DFT results

V-W-Ti compound V₂WTi₂ (R-3m, no. 166) by SevenNet-l3i5 (machine-learned potential) -> volume 15.3 Å³ per atom
ordered PtS₁.₅Te₀.₅ (P3m1, no. 156), +1.5% isotropic strain within the (0001) plane by r2SCAN+D3(BJ) -> average DOS within approximately ±0.2 eV of the Fermi level 0.166 states/eV per atom, strain energy 4.777 meV/atom, average in-plane normal stress (+ tensile, − compressive) 2.553 GPa